Within PBEsol, Co diffusing interstitially in wurtzite aluminium nitride (P63mc) (path: the lowest for long-range travel within one plane, charge +1) (remark: the supercell may bias an open shell's anisotropy; not checked against measurements) is found to have a lowest principal value of the saddle's elastic dipole less the ground state's orientation average (positive if it expands the crystal) of 3.0 eV, a middle principal value of the saddle's elastic dipole less the ground state's orientation average (positive if it expands the crystal) of 3.6 eV and a highest principal value of the saddle's elastic dipole less the ground state's orientation average (positive if it expands the crystal) of 17.4 eV.

Within HSE06, Mn migration by the interstitial mechanism in HfZrO4 (Pc) (an ordered alloy, path: the lowest for long-range travel along one line, charge 0) (remark: a change of spin could lower the barrier; a rival form or path lies close; the supercell may bias an open shell's anisotropy; not checked against measurements) is found to have a lowest principal value of the saddle's elastic dipole less the ground state's orientation average (positive if it expands the crystal) of -0.9 eV, a middle principal value of the saddle's elastic dipole less the ground state's orientation average (positive if it expands the crystal) of 7.4 eV and a highest principal value of the saddle's elastic dipole less the ground state's orientation average (positive if it expands the crystal) of 15.8 eV.

Sn migration by the interstitial mechanism in zinc-blende SiGe (F-43m) (an ordered alloy, path: the lowest for long-range travel, charge 0) was studied in PBEsol (remark: a rival form or path lies close; not checked against measurements), where its lowest principal value of the saddle's elastic dipole less the ground state's orientation average (positive if it expands the crystal) equals -9.6 eV, its middle principal value of the saddle's elastic dipole less the ground state's orientation average (positive if it expands the crystal) equals -2.3 eV and its highest principal value of the saddle's elastic dipole less the ground state's orientation average (positive if it expands the crystal) equals 10.6 eV.

Within DD-r²SCAN, Co diffusing interstitially in wurtzite zinc monoxide (path: the lowest for long-range travel within one plane, charge +2) (remark: a rival form or path lies close; the supercell may bias an open shell's anisotropy; not checked against measurements) is found to have a lowest principal value of the saddle's elastic dipole less the ground state's orientation average (positive if it expands the crystal) of 4.3 eV, a middle principal value of the saddle's elastic dipole less the ground state's orientation average (positive if it expands the crystal) of 6.6 eV and a highest principal value of the saddle's elastic dipole less the ground state's orientation average (positive if it expands the crystal) of 10.6 eV.